DFT-PBEsol predicts that tetragonal PbTiO3 has a lowest optical phonon frequency at Γ (imaginary shown as negative) of 87.42 cm^-1.